Simulation summary

hexagonal La2O3 (#164), Si-for-La substitution, charge 0, spin 1/2, about Cs symmetry, nucleus: La with 7 O at 2.35 to 2.74 Å, 8.64 Å from the atom with the most spin by r2SCAN on HSE06 geometries (remark: hardly checked against measurements for such a metal; this charge is never the stable one; probably depends on the cell's size; the orbital term is left out, and may be large; the isotropic part lacks core polarization) → isotropic part of the ¹³⁹La hyperfine tensor 12.0 MHz, b(¹³⁹La) (A∥ = a_iso + 2b) -0.30 MHz
HfZrO4 (#7), H–La complex (H(i)–La(Zr)), polar orthorhombic phase, Hf and Zr in alternate (001) planes, charge +1, spin 1/2, about C1 symmetry, nucleus: La with 8 O at 2.30 to 2.91 Å and 1 H at 2.92 Å, part of the defect, 2.31 Å from the atom with the most spin by r2SCAN on HSE06 geometries (remark: a lower, rearranged state exists; the isotropic part lacks core polarization) → isotropic part of the ¹³⁹La hyperfine tensor 138 MHz, b(¹³⁹La) (A∥ = a_iso + 2b) 52.0 MHz